[PBE] ordered Sn₀.₂Si₀.₈C (#119) (remark: doubtful): direction-averaged hole mass mh (harmonic mean) = 0.525 m₀
[PBE] calcium zinc oxide (Ca₄ZnO₅) (#139), +0.8% uniaxial strain along [001]: V/N = 14 A^3/atom
[PBE] BST50 (#123), -1.5% uniaxial strain along [001]: energy difference ΔE with respect to the unstrained lattice = 2.413 meV per atom, uniaxial stress (tension positive) = -3.972 GPa
[PET-OMat-S (machine-learned potential)] Fe-Co-Ni compound Fe₂Co₃Ni₃ (#47): V/N = 11 A^3/atom
[CHGNet 0.3.0 (machine-learned potential)] tantalum manganese sulfide (Ta₄MnS₈) (#194), +2.4% biaxial strain in the (0001) plane: energy difference ΔE with respect to the unstrained lattice = 9.806 meV per atom, average in-plane stress (tensile positive) = 3.386 GPa
[optB86b-vdW] CsCl-type ScCu: density of electronic states g(E) within roughly 0.2 eV on either side of the Fermi level = 0.692 states/eV per atom, Fermi-surface average of vF = 4.739 10⁵ m/s
[PBEsol] Ni2GeSi (Pmc21), -1% biaxial strain in the (010) plane: calculated bandgap = 0.0 eV
[PET-OMat-S (machine-learned potential)] Cl1 Ni2 P1 (#156) (remark: without LO-TO splitting): ω_max(Γ) = 421 cm^-1
[r2SCAN] Al1 B5 Sb6 (#156): V/N = 20 A^3/atom
[PBEsol] hafnium zirconium niobium nitride (HfZrNbN₃) (#156), +4.5% uniaxial strain along [0001]: mean transverse normal strain = -1.317 %
[PBE] Ga2AlSb3 (I-4m2): V/N = 30 A^3/atom
[HSEsol] ordered Sn₀.₅Ge₀.₅Se (#31): calculated minimum direct band gap = 1.170 eV